Computed values

When Cl_i in amorphous InGaZnO4 with a low mass density of 4.75 g/cm³ (charge -1, as a chloride ion, with Cl bonded to Zn at 2.60 Å, In at 2.65 Å) is calculated with DFT (r2SCAN) (remark: a learned potential made the glass), the highest harmonic wavenumber of the defect's atoms, with the host held is 207 cm-1 and the Bader charge of that Cl is -0.69 e.
When a pair made of a Si vacancy defect and interstitial H in quartz (silica) [P3221, trigonal] (q = -3) is calculated with DFT (r2SCAN), the Bader charge of O (one atom 0.8 Å from the defect's centre) is -1.61 e, the Bader charge of Si (one atom 1.7 Å from the defect's centre) is 3.24 e, the Bader charge of Si (one atom 1.8 Å from the defect's centre) is 3.21 e, the Bader charge of O (one atom 2.1 Å from the defect's centre) is -1.61 e, the Bader charge of O (one atom 2.5 Å from the defect's centre) is -1.60 e and the Bader charge of O (one atom 2.7 Å from the defect's centre) is -1.54 e.